First-principles data

crystal & space group & theory & result \\
\hline
BaCo2(PO4)2 & R-3 & r²SCAN+U & rms displacement along one axis at 298 K (Ba) 0.096 Å; rms displacement along one axis at 298 K (Co) 0.077 Å; rms displacement along one axis at 298 K (P) 0.067 Å; rms displacement along one axis at 298 K (O) 0.087 Å \\
RuSr3O6 & R-3, no. 148 & DFT (r2SCAN) & rms displacement along one axis at 298 K (Sr) 0.087 Å; rms displacement along one axis at 298 K (Ru) 0.070 Å; rms displacement along one axis at 298 K (O) 0.095 Å \\
ZnGeTeO6 & P312, no. 149 & DFT (r2SCAN) & rms displacement along one axis at 298 K (Zn) 0.087 Å; rms displacement along one axis at 298 K (Ge) 0.062 Å; rms displacement along one axis at 298 K (Te) 0.056 Å; rms displacement along one axis at 298 K (O) 0.072 Å \\
AlCoCuSe4 & P4122, no. 91 & DFT (r2SCAN) & rms displacement along one axis at 298 K (Cu) 0.098 Å; rms displacement along one axis at 298 K (Co) 0.082 Å; rms displacement along one axis at 298 K (Al) 0.098 Å; rms displacement along one axis at 298 K (Se) 0.084 Å \\
ordered TiGe0.25Si1.75 & P-1, no. 2 & DFT (r2SCAN) & rms displacement along one axis at 298 K (Ti) 0.058 Å; rms displacement along one axis at 298 K (Ge) 0.067 Å; rms displacement along one axis at 298 K (Si) 0.069 Å \\
L12 Pd3Fe & - & DFT (r2SCAN) & rms displacement along one axis at 298 K (Fe) 0.077 Å; rms displacement along one axis at 298 K (Pd) 0.078 Å \\
Ti5GaSb2 & I4/mcm & DFT (r2SCAN) & rms displacement along one axis at 298 K (Ti) 0.074 Å; rms displacement along one axis at 298 K (Ga) 0.072 Å; rms displacement along one axis at 298 K (Sb) 0.072 Å \\
body-centered cubic potassium metal & - & DFT (r2SCAN) & rms displacement along one axis at 298 K (K) 0.370 Å \\